Calculated properties

gaseous SnMe3(OSiH3), name: trimethyl(siloxo)tin by ωB97M-V//ωB97X-D3(BJ) => C 2p component of the MO emptied upon vertical ionization 39 %, O 2p component of the MO emptied upon vertical ionization 35 %, H 1s component of the MO emptied upon vertical ionization 14 %, Sn 5p component of the MO emptied upon vertical ionization 6 %, rms radius of the hole orbital for vertical ionization 2.3 Å
alpha-ZrPt, r2SCAN structure, axes a < c < b by LAK + Boltzmann transport with a constant relaxation time (remark: the same calculation in r2SCAN missed its lab check on Hall coefficients for a constant mean free path; the lattice has imaginary phonons at 295 K in one or more functionals) => weak-field ordinary Hall coefficient at 295 K with the magnetic field along the a axis -4.35 ×10⁻¹⁰ m³/C, initial slope dρ_H/dB of the ordinary Hall resistivity for B ∥ b at 295 K (negative if electron-like) -3.17 ×10⁻¹⁰ m³/C, weak-field ordinary Hall constant at 295 K for a c-axis field (positive if hole-like) -2.58 ×10⁻¹⁰ m³/C, 295 K ordinary Hall coeff. (low field, avg. over directions, − for electrons, + for holes) -3.37 ×10⁻¹⁰ m³/C
reaction Zn(hfac)* → Zn* + hfac* on Ir(111), hfac: hexafluoroacetylacetonate by harmonic transition-state theory on RPBE//rev-vdW-DF2 => log10 k<sub>f</sub>(200 °C) in s⁻¹ 4.5, log10 k<sub>f</sub>(300 °C) in s⁻¹ 5.8, log10 k<sub>f</sub>(400 °C) in s⁻¹ 6.7, common logarithm of the rate constant of the back reaction in s⁻¹ per site, at 300 °C and unit coverages 11.5
clean anatase-TiO<sub>2</sub>(101) slab, Cl atom (bonded to Ti of the surface; one of 2 alike) of the adsorbed product of the step HfCl3* → HfCl2* + Cl* (earlier: HfCl4 dissociates at its bond to Cl), coverage 0.86 per nm² by r2SCAN on r2SCAN+rVV10 geometries (remark: the product may have lower forms) => ground-state partial charge on Cl from Bader analysis -0.51 e, Bader charge of Cl with the core hole (hole charge included) 0.10 e, gain in QTAIM electron population of the adsorbate due to the core hole (exaggerates the charge transfer) 0.34
bare TiN(100), O atom (bonded to Ti of the surface; one of 3 alike) of reacted O3 (split into 3 × O (on Ti)), coverage 0.86 per nm² by r2SCAN ΔSCF on r2SCAN+rVV10 geometries (remark: its lab check passed, but had no case like this; other products may be lower) => O 1s core-level binding energy (CLBE, Fermi-level reference, aligned to one measured peak) 528.68 eV
bare copper(111), reaction RuCp2 → C10H9Ru* + H* (by C-H scission; RuCp2 = bis(cyclopentadienyl)ruthenium) at a full inhibitor layer of butanethiol (bound by BuSH → C4H9S* + ½ H2; 6.1 per nm²), 1.48 nm² cell, gas at 10 Pa by transition-state theory on optB88-vdW//r2SCAN+rVV10 (remark: not checked against measurements; a surface atom is drawn up, over an unknown barrier; from a constrained structure, not a true saddle; the final products' energy is unknown; with estimated vibrations) => log10(net TOF / s⁻¹) at 150 °C, without competing reactions -42.9, log10(net TOF / s⁻¹) at 250 °C, without competing reactions -34.7, log10(net TOF / s⁻¹) at 350 °C, without competing reactions -29.0
an isolated pair of neutral Ar and As atoms, lowest electronic state found by scalar-relativistic r2SCAN => HOMO eigenvalue at an interatomic distance of 1.1 Å -3.09 eV, HOMO eigenvalue at an interatomic distance of 1.2 Å -3.20 eV, HOMO eigenvalue at an interatomic distance of 1.3 Å -3.32 eV, HOMO eigenvalue at an interatomic distance of 1.4 Å -3.44 eV, HOMO eigenvalue at an interatomic distance of 1.5 Å -3.56 eV, HOMO eigenvalue at an interatomic distance of 1.6 Å -3.66 eV
the gas-phase reaction WF3 → WF2 + F by PBE0-D3(BJ) => initial-state W-F bond length for the ligand that is lost 1.859 Å, total Wiberg-Mayer bond index to the leaving ligand 0.81, relaxed force constant of the cleaved bond, before cleavage 470 N/m, Q<sub>Bader</sub>(L), L = leaving ligand, reactant geometry -0.67 e, electronic bond dissociation energy without fragment relaxation 614 kJ/mol
HexSH adsorbed on amorphous SiO2 with 4.1 Si-CH3 per nm², coverage 0.69 per nm², intact by HSE06-D3//r2SCAN+rVV10 (remark: not checked against measurements; one small patch, and a learned potential made the glass) => electronic adsorption energy ΔE<sub>ads</sub>, exothermic negative -0.74 eV
interstitial H near the interface of SiO2 on Si0.75Ge0.25(001) strained to Si, 8.3 Å into the Si0.75Ge0.25 from interface 1, bonded to 1 Ge + 1 Si at charge +1, bonded to 1 Si at charge -1 by HSE (remark: one site in one model; this method missed its lab check; includes rebonding) => configuration coordinate displacement ΔQ for the +1/-1 transition 6.6 amu^½ Å
gas-phase dissociative electron attachment e⁻ + AlMe(nBu) → AlMe + nBu⁻ by B2GP-PLYP-D3(BJ)//ωB97X-D3(BJ) (remark: not checked against measurements) => minimum energy thermochemically required for the reaction at 0 K 1.77 eV
vacuum-separated HfO<sub>2</sub> (-111) slab containing 6 cation layers and constructed from the monoclinic structure (space group P21/c), bare, doped with 1 Ce for Hf per 44 Å² cell, dopants in the middle layers by LDA on r2SCAN+rVV10 geometries (remark: not checked against measurements) => solution energy (taking up fluorite CeO2 and giving off monoclinic HfO2) 0.891 eV per Ce, absolute difference in vacuum-level step between the doped and undoped films 0.04 eV
amorphous oxide with a metal composition of In:Ga:Zn = 1:2:1, O atom (bonded to 2 In and 1 Ga; 3.23 Å from the defect) at an O vacancy (charge 0; the missing O was bonded to 1 In and 2 Ga; nearest metals Ga at 1.4 Å, In at 1.7 Å, Ga at 2.9 Å, Zn at 3.3 Å and Ga at 3.4 Å) by HSE06 on r2SCAN geometries (remark: such values missed their lab check; a learned potential made the glass) => ¹⁷O quadrupolar coupling constant C_Q 5.88 MHz
cyclo[C(CHCH)CCHCHCHCH]* + O* → cyclo[C(CCH)CCHCHCHCH]* + OH* on Ru(10-15) by rev-vdW-DF2 => breaking C-H bond distance at the TS 1.49 Å, forming H-O bond distance at the TS 1.29 Å, abs(ν<sub>imag</sub>) at the TS, rigid slab 1700 1/cm, Bader charge on the adsorbate in the transition state (net) -1.81 e, zero-point energy contribution to the forward activation barrier -0.13 eV
clean Ge(001)-2×1, strained by −1.5% in its plane, reaction BH3(g) → BH2* + H* (dissociative adsorption) at the two atoms of one dimer (bare Ge and bare Ge), 2.48 nm² cell by r2SCAN+rVV10 (remark: this method missed its lab check on barriers; other bonds change too) => reverse activation energy 0.16 eV
hydrolytic cleavage of the silicon–oxygen bond of the SiO<sub>2</sub> model compound Si(OSiH<sub>3</sub>)<sub>2</sub>(OCH<sub>3</sub>)-OSiH<sub>3</sub> by H<sub>3</sub>O⁺ in aqueous acid, 3 further explicit waters, etchant at 1 mol/L, an alternative to the lowest path found, associative path by r2SCAN-D4/SMD//B3LYP-D4 (remark: this method missed its lab check; probably too high, as the hydronium must stay beside the bond) => free energy of activation ΔG<sub>act</sub> (25 °C, max. rise from reactants or any prior minimum) 92.4 kJ/mol